{"formula": "diamond cubic Si", "sg": "Fd3̄m, #227", "case": "substitutional N complexed with substitutional Ga (NSi–GaSi), charge state 0, C_3v symmetry", "xc": "RPBE at r2SCAN's lattice", "N–Si separation averaged over 3 neighbours of the defect's nitrogen atom (64-site supercell, single-k-point sampling) [Å]": 1.913}